Simulation summary

rev-vdW-DF2 predicts that the surface reaction H2O* + Cl* ⟶ HCl* + OH* on the Si/Ti-terminated Ti5Si3(0001) slab (remark: the program warned about an electronic state) has a dTS(O-H), breaking bond of 1.84 Å, a r(H···Cl) of the newly forming bond in the transition structure of 1.32 Å, a magnitude of the imaginary frequency at the transition state in the rigid-slab approximation of 136 cm⁻¹, a net atomic Bader charges summed over the adsorbate in the transition state of -0.75 e and a ΔE_ZPE‡ for the forward reaction of -0.14 eV.

HSE06 hybrid DFT gives the Ga(As)–Ga(As) center in zincblende GaAs in F-43m (charge -1, spin 1/2, about C1 symmetry, nucleus: Ga with 3 As at 2.45 Å and 1 Ga at 2.55 Å, 2.55 Å from the atom with the most spin) (remark: sensitive to the k-mesh; the isotropic part lacks core polarization) a ⁶⁹Ga A-tensor eigenvalue of least magnitude of 207 MHz, a ⁶⁹Ga principal hyperfine coupling constant (second largest in magnitude) of 209 MHz and a largest-magnitude principal value of the ⁶⁹Ga hyperfine tensor of 392 MHz.